Compound, Space group, Method, Magnetic moment per atom [μ_B/atom]
ScVGe2O7, Cmme, r2SCAN, 0.00